Compound	Symmetry	Functional	Bulk modulus K [GPa]
GaAl$_2$P$_3$	Cc, monoclinic	r2SCAN	89
Y$_4$Sb$_3$	R$\bar{3}$m, rhombohedral	LDA	64
Na$_3$ErI$_6$	C2, monoclinic	r2SCAN+rVV10	13
Hf$_2$CBi	R$\bar{3}$m, rhombohedral	r2SCAN	131
LiNb$_2$Ru$_3$	P$\bar{3}$m1, trigonal	r2SCAN	218
Ca$_2$HgTl	Fm$\bar{3}$m, cubic	r2SCAN	40
Ce3Sn5	Cmcm	r2SCAN	56
Zr5As2Te4	C2/m	r2SCAN	75
BiZnO3	R3	r2SCAN	131
Hf3GeO8	P-43m	r2SCAN	248
Mg$_2$HgZnS$_4$	I$\bar{4}$2m, tetragonal	r2SCAN	63
Sr$_2$SnBi$_2$	Cmc2$_1$, orthorhombic	LDA	33
Li$_3$Sn$_4$Se$_8$	C2/m, monoclinic	r2SCAN+rVV10	45
V2WCr	Immm	PBEsol	249
ScNiBC	P4/nmm	r2SCAN	187
Ba$_3$Te$_2$O$_9$	P6$_3$/mmc, hexagonal	r2SCAN	76